Simulation summary

Compound; System; Functional; Minimum adsorbate–surface I–Rh distance [Å]; Maximum C-H bond length within the adsorbate [Å]; C–C bond length in the adsorbate [Å]; d(C–I) in the adsorbate [Å]
CH3CH2I adsorbed on Rh(111) precovered with 5.0 I per nm²; 1.01 nm² cell; rev-vdW-DF2; 2.74; 1.10; 1.51; 2.22